Simulation summary

Within r2SCAN meta-GGA, Ag₂Mg₃Ba (space group C2/m) is found to have a first-neighbor distance r(Mg–Ag) of 2.76 Å, an Ag–Ag nearest-neighbor distance of 2.81 Å and a first-neighbor distance r(Ba–Ag) of 3.59 Å.

Within r2SCAN+U, SrCrF5 (space group C2/c) is found to have a single-crystal elastic constant C11 of 163 GPa, a single-crystal elastic constant C12 of 20.0 GPa, a single-crystal elastic constant C13 of 52.7 GPa, a single-crystal elastic constant C22 of 120 GPa, a single-crystal elastic constant C23 of 48.2 GPa and a single-crystal elastic constant C33 of 108 GPa.

Na2Pu2O7 (space group C2/m) was studied in r2SCAN+U, where its Pu 6d orbital occupancy per atom equals 1.5, its normalized first moment of the occupied Pu 6d projected density of states about the VBM equals -3.82 eV, its Pu 5f orbital occupancy per atom equals 4.8, its normalized first moment of the occupied Pu 5f projected density of states about the VBM equals -1.76 eV, its O 2p orbital occupancy per atom equals 4.5 and its normalized first moment of the occupied O 2p projected density of states about the VBM equals -2.86 eV.

Eu(CH₃ON)₂(HCO₂)₃ (space group C2) was studied in r2SCAN meta-GGA, where its energy above the convex hull equals 128 meV per atom, its E_coh equals 4.73 eV per atom and its density ρ equals 2.43 g/cm^3.

Within r2SCAN meta-GGA, ZnCuBa (space group C2/m) is found to have a σ_abs/V for a small spherical nanoparticle in water at λ = 400–700 nm of 27 μm²/μm³ and a σ_abs/V for a small spherical nanoparticle in water at λ = 700–1350 nm of 5.4 μm²/μm³.

Within r2SCAN meta-GGA, Sn₂PdY (space group P4/nmm) is found to have a free-carrier plasma energy without interband screening of 5.28 eV, a minimum unscreened ħω_p over polarizations of 4.23 eV, a lowest plasmon frequency of 13.68 eV, a plasmonic quality factor −ε_1/ε_2 at 633 nm of 1.2, a solar energy absorption of an opaque layer of 29 % and a visible light transmittance of a 10 nm film of 37 %.

CaTl₂Cl₃F (space group Immm) was studied in r2SCAN+rVV10 shifted to the HSE06 gap, where its refractive index in the long-wavelength limit equals 1.90, its optical permittivity ε_opt equals 3.62, its 589 nm refractive index equals 1.96, its optical anisotropy Δn in the long-wavelength limit equals 0.024, its birefringence Δn at 589 nm equals 0.019 and its Abbe number V_d equals 23.

IrRuSc₄ (space group P4/mmm) was studied in r2SCAN meta-GGA, where its imaginary part of the interband dielectric function at 3 eV equals 12 and its imaginary part of the interband dielectric function at 5 eV equals 12.